DFT results

WReS2Te2 in Cm | vdW-DF-cx (remark: doubtful: it includes the strain energy of another functional's geometry) | formation energy per atom -0.42 eV/atom
HfZr₄C₄ in I4/m, #87, neutral C vacancy (V_C), pure-element reservoirs, 36-atom supercell | PET-OMat-S (machine-learned potential) | defect formation enthalpy ΔHf 2.00 eV
HgSbAs(112̄0) slab in R3m, #160, film thickness 7.8 Å | TM (remark: doubtful: it includes the strain energy of another functional's geometry) | surface formation energy 0.33 J/m^2
TaNbV₂O₆ in R3, #146 | r2SCAN meta-GGA | cell length a 5.134 Å | lattice constant c 14.57 Å